DFT results

According to r2SCAN+rVV10, an S vacancy with added F near the interface of amorphous SiO2 on monolayer MoS2 (1.5 Å into the monolayer MoS2 from interface 1) (remark: one site in one model; not checked against measurements) has a binding energy (positive if bound) relative to interstitial F 0.3 Å into the amorphous SiO2 (Fermi level at the VBM of monolayer MoS2) of 3.24 eV.